First-principles data

MgZr2Rh [P4mm] | HSE06 (remark: without LO-TO splitting) | top zone-centre optical mode: 285 1/cm
La4Se3SCl4 [Pm], +2.4% biaxial strain in the (001) plane | r²SCAN | elastic strain energy: 9.710 meV per atom | direction-averaged in-plane stress σ_ip (positive for tension): 2.471 GPa
Ga₂ZnY [P4/mmm, tetragonal] | WC | ΔE_f: -0.51 eV per atom
NiLaO₂ [P4/mmm, tetragonal] | HSE03 | volume per atom: 13.2 Å^3/atom
GaB2As3 [Imm2] | GGA-PBEsol | volume per atom: 16.2 Å^3/atom
AlInSSe [Pm, monoclinic] | vdW-DF2 | theoretical energy gap: 0.54 eV
TiNbP2 [P-3m1] | SOGGA | D(E) averaged from about 0.2 eV below to about 0.2 eV above E_F: 0.678 states/eV per atom | mean Fermi speed: 3.232 10⁵ m/s
PtSeSO₈ [Cm, monoclinic] | rVV10 (remark: doubtful: it relaxed to a cell whose proportions differ from the given one's by over 8%) | modulus of rigidity (Hill average): 10.23 GPa | modulus of elasticity (Hill average): 26.41 GPa | maximum phonon frequency at Γ (simulation cell): 1252 1/cm | ΔE_mix vs. C2/m PtS₂O₈ and C2/m PtSe₂O₈: 2.840 meV per atom | isotropic Poisson ratio (VRH): 0.291